Calculations on GaO in Imm2, orthorhombic with phonons at Γ and the response to a field (r²SCAN) yield a static dielectric constant εs (AMSET input) of 7.6 and an effective polar-optical-phonon (POP) energy of 64 meV. Calculations on SrZnB2O5 in C2, monoclinic with phonons at Γ and the response to a field (r²SCAN) yield a static dielectric constant εs (AMSET input) of 7.9 and an effective polar-optical-phonon (POP) energy of 45 meV. With phonons at Γ and the response to a field (r²SCAN), we obtain for Lu2UO6 in Immm, orthorhombic a static dielectric constant εs (AMSET input) of 22.0 and an effective polar-optical-phonon (POP) energy of 69 meV. Calculations on Cu2Ga2Te3Se in C2, monoclinic with phonons at Γ and the response to a field (r²SCAN+rVV10) yield a static dielectric constant εs (AMSET input) of 13.1 and an effective polar-optical-phonon (POP) energy of 26 meV. Calculations on RbF·H2O in Pnma, orthorhombic with phonons at Γ and the response to a field (r²SCAN) yield a static dielectric constant εs (AMSET input) of 5.6 and an effective polar-optical-phonon (POP) energy of 29 meV. Calculations on chalcopyrite CuAlTe2 with phonons at Γ and the response to a field (r²SCAN+rVV10) yield a static dielectric constant εs (AMSET input) of 10.1 and an effective polar-optical-phonon (POP) energy of 36 meV. With phonons at Γ and the response to a field (r²SCAN+rVV10), we obtain for Tl2SiSe3 in P-1, triclinic a static dielectric constant εs (AMSET input) of 19.7 and an effective polar-optical-phonon (POP) energy of 12 meV. With phonons at Γ and the response to a field (r²SCAN), we obtain for MgZrO3 in R-3, rhombohedral (temperature: 900, bands: hse06, carriers: holes, doping: 19) a static dielectric constant εs (AMSET input) of 15.2 and an effective polar-optical-phonon (POP) energy of 81 meV.